Crystal & Space group & Theory & Energy of formation [eV per atom] \\
\hline
Mn2FeGeN & P4/mmm, No. 123 & DFT (r2SCAN) & -0.3 \\